At the r²SCAN level, orthorhombic Nb<sub>4</sub>Pd (Fmmm) shows a lowest optical phonon frequency at Γ (imaginary shown as negative) of 52.80 cm^-1.